Task: estimate the PBEsol result for cubic LuNbAl$_4$ in F$\bar{4}$3m, no. 216.
Answer: longitudinal sound speed in the polycrystalline material 6.212 km/s, shear sound speed (polycrystalline) 3.834 km/s and Θ$_D$ (elastic) 489.1 K